Calculated properties

Crystal	Case	Theory	Remark	Transition level above valence band of orthorhombic Hf0.5Zr0.5O2 (+3/+2) [eV]
an O vacancy with added H near the interface of orthorhombic Hf0.5Zr0.5O2(100) on amorphous SiO2	0.7 Å into the orthorhombic Hf0.5Zr0.5O2 from interface 1	HSE	one site in one model; a metastable level; the passivant doesn't stay bonded at the defect; includes a wider rearrangement of the stack; its depth differs with its charge; this method missed its lab check	5.04